Computed values

According to DFT (PBEsol), SrOsF6 (strontium osmium fluoride) in R-3m has a volume of 13.3 Å³ per atom.